- TiN/HfO₂ (1.9 nm)/SiO₂ (0.7 nm) with 3 N in the oxygen plane and 4 Al in the contact plane: our DFT code (r²SCAN) transistor threshold voltage V_TH -0.192 V, channel charge density 14.2 10¹²/cm², effective metal work function 4.01 eV
- HfN on 2.6 nm HfO2 and 0.5 nm SiO2, oxygen plane with 3 N, second plane with 3 C and 1 vacant: our DFT code (PBE) transistor threshold voltage V_TH -0.248 V, log₁₀ of the gate dielectric leakage -3.67 A/cm², effective metal work function 3.96 eV, separation work 7.04 J/m2
- WC on 1.4 nm HfO2 and 0.7 nm SiO2, cap plane with 1 Sc, oxygen plane with 3 N: VASP (PBE) transistor threshold voltage V_TH 0.331 V, log₁₀ of the gate dielectric leakage -2.20 A/cm², effective metal work function 4.53 eV
- TiC metal gate on 2.8 nm of HfO₂ over 0.6 nm of SiO₂ with 2 tantalum atom(s) in the capping plane and with 3 oxygen-plane and 4 contact-plane sites vacant: VASP (PBE) transistor threshold voltage V_TH 0.583 V, log₁₀ of the gate dielectric leakage -9.73 A/cm², channel charge density 1.44 10¹²/cm², effective metal work function 4.80 eV